Computed values

- Ti₄Al₃(213̄1) slab [P6/mmm]: DFT (r2SCAN) electron work function 4.11 eV
- L12 Ni₃Ge: r2SCAN, at 300 K with vibrations r2SCAN volume at 300 K including vibrational effects 11.16 Å^3/atom
- Cu2InAlS4 [I-4]: r2SCAN's bands fitted to HSE06's (with spin-orbit coupling) bandgap of the input band structure (HSE06 with SOC) 2.06 eV
- α-Al₂O₃: DFT (r2SCAN) lattice contribution to the thermal conductivity along a at 300 K (Boltzmann transport, r2SCAN functional) 34.67 W/m-K, b-axis lattice thermal conductivity at 300 K from the Boltzmann transport equation with r2SCAN 34.67 W/m-K, phonon thermal conductivity along the c axis at 300 K from r2SCAN Boltzmann transport calculations 38.19 W/m-K, cutoff MFP giving half of the total lattice thermal conductivity at 300 K by the BTE with the r2SCAN meta-GGA 49.4 nm, κL (avg., isotopically pure, 300 K, r2SCAN-BTE) 35.90 W/m-K, four-phonon scattering rate of heat-carrying phonons normalized to their total rate at 300 K (Boltzmann equation, r2SCAN functional) 3.2 %; vs lab value: thermal conductivity = 0.3 W/(cm K), or 30 W/(m K) (corundum, in the basal plane, 298 K), thermal conductivity = 35 W/(m K) (sapphire, single crystal, along c, 311 K, high vacuum apparatus)
- Ca₆N₃IBr₂ [P3̄m1]: a fit to the RPA's screening (on r2SCAN's bands) inverse screening length μ 1.28 Å⁻¹
- InAl₃N₄ [Cm]: Meep, on r2SCAN with the gap of HSE06 zone efficiency of a planar lens at 532 nm 36.9 %
- Gd3CuO6 [Amm2]: r2SCAN+U formation enthalpy -2.98 eV per atom
- hexagonal BiPO4 [P3121]: hybrid DFT (HSE06) theoretical minimum direct band gap 5.87 eV